Simulation summary

Within rev-vdW-DF2, RaSnCl5F (Cm) (remark: doubtful: it includes the strain energy of another functional's geometry) is found to have an energy of mixing from RaSnF6 and RaSnCl6 in the R-3 structure of 10.57 meV/atom.